We ran HSE06 on PtRu (#123) and found that its lowest Γ-point phonon frequency excluding acoustic modes (imaginary reported as negative) is 165.1 cm^-1.